Within a mean-field microkinetic model on RPBE//rev-vdW-DF2 (worse than guessing on published processes), thermal ALD of MoSi2 on Mo/Si-terminated tetragonal MoSi2(110) from MoI4, then SiH3N(CH3)2 (doses: 10 Pa for 2 s then 100 Pa for 10 s, with 5 s purges) (remark: this model missed its lab check; growth from the precursor alone may be false; some by-products' volatility is assumed; saturation is unsure, as dense layers rebuild the surface; unlimited, CVD-like growth from an endless supply of gas, with solid C favoured) is found to have a net growth per cycle (GPC) of Mo at 400 °C of 20 atoms/nm² and a net growth per cycle (GPC) of Si at 400 °C of 40 atoms/nm².
thermal ALD of Mo5Si3 on Si-terminated Mo5Si3(110) from MoH2Cp2, then Si2Cl6, then H2 (doses: 10 Pa for 2 s then 100 Pa for 10 s then 100 Pa for 10 s, with 5 s purges) was studied in a mean-field microkinetic model on rev-vdW-DF2 (worse than guessing on published processes) (remark: this model missed its lab check; the model has no sink for the precursor's carbon, so any that stays limits growth; no growth of Mo5Si3; that may be false, as this functional puts deposition too far uphill), where its net growth per cycle (GPC) of Mo at 100 °C equals 0.00 atoms/nm², its net growth per cycle (GPC) of Si at 100 °C equals 0.00 atoms/nm², its net growth per cycle (GPC) of Mo at 200 °C equals 0.00 atoms/nm² and its net growth per cycle (GPC) of Si at 200 °C equals 0.00 atoms/nm².
thermal ALD of molybdenum films on Mo(111) from MoO$_2$I$_2$, with N$_2$H$_4$ as the second reactant (doses: 10 Pa for 2 s then 100 Pa for 10 s, with 5 s purges) was studied in a mean-field microkinetic model on rev-vdW-DF2 (worse than guessing on published processes) (remark: this model missed its lab check; a real surface may go on oxidising; saturation is unsure, as dense layers rebuild the surface; no growth of Mo, with solid MoN favoured; that may be false, as this functional puts deposition too far uphill), where its net growth per cycle (GPC) of Mo at 100 °C equals 0.00 atoms/nm².